1. Cd5S2SeTe2 [R3m], -1.5% uniaxial strain along [0001]: Stillinger-Weber (force field) frequency of the lowest Γ-point optical mode (negative values denote imaginary frequencies) 36.35 1/cm